{"formula": "PtNi3", "case": "(111)-oriented slab, thickness ≈ 8 Å", "xc": "DFT-PBEsol", "calculated energy band gap [eV]": 0.00}
{"formula": "SrPbTi2O6", "sg": "Pmm2", "case": "N-on-O substitution (site 2 of 4), 8.33% N doping", "xc": "DFT-PBEsol", "total spin moment per cell [Bohr magnetons]": 1, "maximum site-projected spin moment [Bohr magnetons]": 0.403}